First-principles data

Experiment gives HfSe2 (P-3m1) a band gap of 1.13 eV. At the HSE12 level, HfSe2 [P63mc] shows a calculated E_gap of 1.46 eV.